DFT results

compound	space group	system	method	work function φ [eV]
BaNi3P2	C2/m	(100) surface, 19.8 Å film	HSE	3.26